Simulation summary

Calculations on the reaction SiMe2(NMe2)2 → SiMe2(NMe2)* + NMe2* (SiMe2(NMe2)2 = bis(dimethylamino)dimethylsilane) on clean (110) surface of molybdenum (simulation cell cross-section 1.12 nm²) with r2SCAN+rVV10 (remark: this method missed its lab check on barriers; crowded by its periodic images) yield a reaction barrier from the adsorbed state of 0.10 eV and a saddle-point energy relative to the isolated reactants of -1.74 eV.
With ωB97M-V//r2SCAN+rVV10, we obtain for the etch step (*O)2SiF2 + HF(g) → (*O)SiF3 + *OH (HF breaking the Si-O back bond, with a neighbouring group of the surface as the proton's relay; once the site has reacted with 1 HF) on hydroxylated α-cristobalite SiO₂(101) surface with a single-silanol density of 4.9 OH/nm² (1.63 nm^2 surface supercell) (remark: r2SCAN+rVV10 missed its lab check on barriers) an energy barrier from the adsorbed state of 1.65 eV, a ΔETS (relative to the separated reactants) of 1.12 eV and a reverse barrier of 1.53 eV.
Calculations on the ligand transfer F* + Al(CH3)3 → CH3* + AlF(CH3)2, which hands CH3 to a top Al atom (originally bonded to 5 F) on α-AlF₃(112̄0) (1.39 nm^2 surface supercell) with HSE06-D3(BJ)//r2SCAN+rVV10 (remark: r2SCAN+rVV10 missed its lab check on barriers; a higher saddle may lie on the way) yield an energy barrier from the adsorbed state of 0.26 eV, a ΔETS (relative to the separated reactants) of -1.67 eV, a reverse barrier from the adsorbed products of 0.41 eV and an overall energy barrier, desorption included (largest energy rise from any state to any later state) of 1.77 eV.
Calculations on the reaction [C4H9S]* + MoCl5 → Cl* + [C4H9S]MoCl4 at a full inhibitor layer of butanethiol (bound by BuSH → C4H9S* + H*; 5.1 per nm²) on bare C54-TiSi2(001) (1.57 nm² cell) with r2SCAN+rVV10 (remark: not checked against measurements; from a constrained structure, not a true saddle; other bonds change too; the adsorbed precursor is ionized, so this holds only at about one per cell; the slab has a lower form) yield a reaction barrier from the adsorbed state of 1.19 eV.
With RPBE//r2SCAN+rVV10, we obtain for the etch step (*NH)(*O)SiF2 + H2O(g) → (*NH)SiF2(OH) + *OH (H2O breaking the Si-O back bond; once the site has reacted with 1 HF) on amorphous Si₂N₂O surface with 1.7 NH₂/nm², 3.4 OH/nm² and 3.4 NH/nm² (at the Si that starts bonded to F at 1.58, F at 1.60, O at 1.62 and N at 1.68 Å, whose 1.62 Å bond breaks, 1.18 nm² cell) (remark: r2SCAN+rVV10 missed its lab check on barriers; a higher saddle may lie on the way; its edge-sharing tetrahedra may be unusually reactive; one patch of a glass that a learned potential made; one site of one small amorphous model; the surface is metastable, as it has a lower form) an activation energy Ea with respect to the adsorbed reactant state of 1.93 eV, a ΔETS vs. isolated reactants of 1.74 eV and a reverse barrier of 1.25 eV.
With r2SCAN+rVV10, we obtain for the etch step *PtBr + *Br → PtBr2(g) (the Pt is an adatom, and takes Br from the terrace) on Pt(111) with 3.7 Br per nm² on its terrace (1.07 nm² cell) (remark: not checked against measurements; its electronic state is in doubt; other bonds change too; the saddle may be that of another motion) an activation energy of 0.11 eV and a reverse barrier from the adsorbed products of 0.57 eV.
Calculations on the reaction Ru(tmm)(CO)3 → Ru(tmm)(CO)2* + CO (Ru(tmm)(CO)3 = tricarbonyl(trimethylenemethane)ruthenium) on (111)-oriented TiN terminated by a full monolayer of fluorine instead of the next plane of nitrogen (simulation cell cross-section 0.93 nm²) with rev-vdW-DF2//r2SCAN+rVV10 (remark: r2SCAN+rVV10 missed its lab check on barriers; a higher saddle may lie on the way) yield a reaction barrier from the adsorbed state of 1.89 eV and a saddle-point energy relative to the isolated reactants of 1.59 eV.
Calculations on the ligand transfer O* + COCl2 → O-COCl* + Cl*, which hands Cl to a top Zn atom (originally bonded to 3 O) on bare wurtzite ZnO(10-10) (1.34 nm² cell) with ωB97M-V//r2SCAN+rVV10 (remark: not checked against measurements) yield an energy barrier from the adsorbed state of 0.11 eV, a ΔETS (relative to the separated reactants) of -0.72 eV, a reverse barrier of 2.53 eV and an overall activation barrier (maximum energy increase from any state to a subsequent one) of 0.11 eV.
With HSE06-D3(BJ)//r2SCAN+rVV10, we obtain for the reaction Hf(OtBu)4 → Hf(OtBu)3* + OtBu* (Hf(OtBu)4 = tetrakis(tert-butoxo)hafnium) on amorphous MoO3 with 4.1 OH per nm² (a model of molybdenum's native oxide) (1.46 nm² cell) (remark: r2SCAN+rVV10 missed its lab check on barriers; from a constrained structure, not a true saddle; one patch of a glass that a learned potential made) a reaction barrier from the adsorbed state of -0.01 eV and a saddle-point energy relative to the isolated reactants of -1.05 eV.
Calculations on the reaction SiH3CH3(g) → SiH2CH3* + H* (dissociative adsorption) at the two atoms of one dimer (bare Ge and bare Ge) on adsorbate-free Si(001)-(2×1) (periodic surface cell, 2.36 nm²) with HSE06-D3(BJ)//r2SCAN+rVV10 (remark: r2SCAN+rVV10 missed its lab check on barriers) yield an energy barrier measured from the adsorbed state of 0.62 eV, an energy of the transition state above the separated reactants of 0.00 eV and a reverse barrier of 1.82 eV.
Calculations on the reaction N-H* + Hf(NEtMe)4 → N-Hf(NEtMe)3* + HNEtMe (first ligand exchange) on AlN(101̄0) with Al-NH₂ and N-H surface groups, one on each top Al and N atom (periodic surface cell, 0.93 nm²) with rev-vdW-DF2//r2SCAN+rVV10 (remark: r2SCAN+rVV10 missed its lab check on barriers; crowded by its periodic images) yield an energy barrier measured from the adsorbed state of 0.80 eV, an energy of the transition state above the separated reactants of -0.17 eV, a reverse barrier from the adsorbed products of 0.39 eV and an overall activation energy, largest rise from any state to a later one, with desorption included of 0.80 eV.
With r2SCAN+rVV10, we obtain for the reaction Hf(OtBu)4 → C16H35HfO4* + H* (by C-H scission; Hf(OtBu)4 = tetrakis(tert-butoxo)hafnium) on clean (0001) surface of ruthenium (simulation cell cross-section 1.57 nm²) (remark: this method missed its lab check on barriers) a reaction barrier from the adsorbed state of 0.58 eV and a saddle-point energy relative to the isolated reactants of -2.32 eV.
With r2SCAN on r2SCAN+rVV10 geometries, we obtain for the reaction Al-N + H2O → Al-OH + H-N of one molecule with one Al-N bond in amorphous Al3O3N (at one 1.87 Å bond picked for a low transition state, with the attacked Al bonded to 3 O and 1 N, and the leaving N to 4 Al at angles of 87°, 116° and 129° to the bond) (remark: barely checked against measurements; a learned potential made the glass; other bonds change too; probably about 0.2 eV too low, to judge by coupled cluster on molecules; the search is unsure in glasses with a metal; includes the molecule's move from another atom, where it may react more easily; the attacked bond doesn't fully break) a reaction barrier measured from the molecule's most stable state beside the bond of 0.47 eV.
Calculations on the reaction MoOCl3* + H2 → MoHOCl2* + HCl on amorphous HfO₂ (6.7 OH nm⁻²) with co-adsorbed MoOCl₃ and Cl from MoOCl₄ dissociation (simulation cell cross-section 1.19 nm²) with r2SCAN+rVV10 (remark: not checked against measurements; a lower path may exist; one patch of a glass that a learned potential made; the precursor's own reaction is doubtful; the reference surface relaxed to a lower form) yield a reaction barrier from the adsorbed state of 1.21 eV and a saddle-point energy relative to the isolated reactants of 1.18 eV.
Calculations on the reaction GeCl4 → GeCl3* + Cl* on clean Si(100)-p(2×2) with buckled dimers (simulation cell cross-section 1.18 nm²) with r2SCAN+rVV10 (remark: this method missed its lab check on barriers; a lower path may exist; a lower, reacted state exists) yield a reaction barrier from the adsorbed state of 0.09 eV.
With r2SCAN on r2SCAN+rVV10 geometries, we obtain for the reaction Si-N + CH3OH → Si-OCH3 + H-N of one molecule with one Si-N bond in amorphous hydrogenated silicon nitride (SiN:H) with 20 atomic percent hydrogen (simulation cell Si₄₄N₆₂H₂₆) (for one 1.76 Å Si–N linkage taken as typical, its attacked Si having 4 bonds to N and its outgoing N having 1 to H and 2 to Si, at 103° and 121° to the linkage) (remark: barely checked against measurements; the glass is a bond-switching model; other bonds change too; probably about 0.2 eV too low, to judge by coupled cluster on molecules; includes the molecule's move from another atom, where it may react more easily; the attacked bond doesn't fully break) a reaction barrier measured from the molecule's most stable state beside the bond of 1.77 eV.
Calculations on the reaction Ru(chd)(CO)3 → Ru(chd)(CO)2* + CO (Ru(chd)(CO)3 = tricarbonyl(1,3-cyclohexadiene)ruthenium) on a-Ta₂O₅ with an OH site density of 4.7 sites/nm² (simulation cell cross-section 1.27 nm²) with ωB97M-V//r2SCAN+rVV10 (remark: r2SCAN+rVV10 missed its lab check on barriers; a lower path may exist; one patch of a glass that a learned potential made; the slab has a lower form) yield a reaction barrier from the adsorbed state of 1.62 eV and a saddle-point energy relative to the isolated reactants of 0.47 eV.
Calculations on the etch step (*C)3Si(OH) + HCl(g) → (*C)3SiCl + H2O(g) (HCl replacing OH) on OH-terminated 4H-SiC(0001) (one OH per surface Si atom) (supercell cross-section 0.98 nm²) with RPBE//r2SCAN+rVV10 (remark: r2SCAN+rVV10 missed its lab check on barriers; on the hexagonally stacked one of this polytype's two terraces; the saddle may be that of another motion) yield an activation energy Ea with respect to the adsorbed reactant state of 2.36 eV, a ΔETS vs. isolated reactants of 2.37 eV and a reverse barrier from the adsorbed products of 1.96 eV.
Calculations on the reaction Ru(chd)(CO)3 → Ru(chd)(CO)2* + CO (Ru(chd)(CO)3 = tricarbonyl(1,3-cyclohexadiene)ruthenium) on a-Al₂O₃ with an OH site density of 7.2 sites/nm² (simulation cell cross-section 1.11 nm²) with HSE06-D3(BJ)//r2SCAN+rVV10 (remark: r2SCAN+rVV10 missed its lab check on barriers; one patch of a glass that a learned potential made; other bonds change too; the slab has a lower form) yield a reaction barrier from the adsorbed state of 1.60 eV and a saddle-point energy relative to the isolated reactants of 0.61 eV.
Calculations on the reaction NH2* + PhCOOH → C7H5O2* + NH3 (PhCOOH = benzoic acid) on non-crystalline Si₃N₄ with 4.3 surface NH₂ and 4.3 surface NH per square nanometer (simulation cell cross-section 1.16 nm²) with HSE06-D3(BJ)//r2SCAN+rVV10 (remark: r2SCAN+rVV10 missed its lab check on barriers; its edge-sharing tetrahedra may be unusually reactive; one patch of a glass that a learned potential made; the slab has a lower form) yield a reaction barrier from the adsorbed state of 0.94 eV and a saddle-point energy relative to the isolated reactants of -0.29 eV.
Calculations on the reaction BH2* → BH* + H* (decomposition of an adsorbed fragment; the group's H moves to a surface Si atom that is three or more bonds from its site, and its B atom bonds to a surface Si atom that is two bonds from its site) at the two atoms of one dimer (Si-BH2 and Si-H) on otherwise clean Si(001)-2×1, with one P atom just under the site (2.36 nm² cell) with RPBE//r2SCAN+rVV10 (remark: r2SCAN+rVV10 missed its lab check on barriers; its electronic state is in doubt; the surface rearranged as it relaxed) yield an activation energy of 1.23 eV and a reverse barrier of 1.09 eV.
With RPBE//r2SCAN+rVV10, we obtain for the reaction BH3(g) → BH2* + H* (dissociative adsorption; BH2 goes to the Ge atom and H to the Sn atom) at neighbouring atoms of two dimers in one row (bare Ge and bare Sn) on adsorbate-free Ge(001)-(2×1) (periodic surface cell, 2.56 nm²) (remark: r2SCAN+rVV10 missed its lab check on barriers; a higher saddle may lie on the way) an energy barrier measured from the adsorbed state of 1.01 eV, an energy of the transition state above the separated reactants of 0.14 eV and a reverse barrier of 0.25 eV.
With r2SCAN+rVV10, we obtain for the reaction Hf(OiPr)4 → Hf(OiPr)3* + OiPr* (Hf(OiPr)4 = tetraisopropoxohafnium) on model of the native oxide film on cobalt, wurtzite CoO(0001) with bridging OH at a surface density of 5.7 nm⁻² (simulation cell cross-section 1.40 nm²) (remark: this method missed its lab check on barriers; includes a rearrangement of the surface; the saddle may be that of another motion) a reaction barrier from the adsorbed state of 1.17 eV.
With RPBE//r2SCAN+rVV10, we obtain for the etch step *TaO + *Cl → TaOCl(g) (the Ta is an adatom, and takes Cl from the terrace) on (110) surface of tantalum carrying 3.3 Cl per nm² on the terrace (1.23 nm^2 surface supercell) (remark: not checked against measurements; a higher saddle may lie on the way) an activation energy of 0.36 eV and a reverse barrier from the adsorbed products of 0.11 eV.